Calculated properties

PBEsol gives YRh2Ga2 (space group P4/nmm) a lowest zone-center optical phonon frequency (negative if imaginary) of 40.16 1/cm. PBEsol gives Sr2PtIn6 (space group P-3m1) a lowest zone-center optical phonon frequency (negative if imaginary) of 35.71 1/cm.